First-principles data

At the harmonic transition-state theory on r2SCAN+rVV10//rev-vdW-DF2 level, the reaction of adsorbed TaHCl$_4$ with adsorbed H to form adsorbed TaCl$_4$ and adsorbed H$_2$ on the Al-terminated (110) facet of Al$_3$Ta (remark: the same calculation in rev-vdW-DF2 missed its lab check on barriers; a lower minimum lies just before the saddle) shows a log10 of the forward reaction rate per site in s⁻¹ at unit coverages and 200 °C of 2.4, a log10 of the forward reaction rate per site in s⁻¹ at unit coverages and 300 °C of 4.4 and a log10 of the forward reaction rate per site in s⁻¹ at unit coverages and 400 °C of 5.8. According to ωB97M-V/SMD//B3LYP-D4 with no outer waters, the aqueous conversion of [RuOF4(H2O)] (octahedral, triplet) to [RuOF4(H2O)] (octahedral, singlet) (remark: not checked against measurements) has a standard-state Gibbs free energy change (25 °C) of -11.6 kJ/mol.